DFT results

Q: What does r2SCAN give for interstitial oxygen near the interface between amorphous HfO2 and the underlying amorphous InGa3Zn2O8 (d = 3.1 Å from interface 1 into a-HfO2, first shell: 1 Hf / 2 O (charge +2), 4 Hf (charge -2)) (remark: one site in one model; the glass itself may hold the carrier; the defect moves or rebonds away from this site; the same calculation in HSE06 missed its lab check)?
A: The thermodynamic transition level ε(+1/0) relative to the valence band maximum of amorphous InGa3Zn2O8 is 0.87 eV.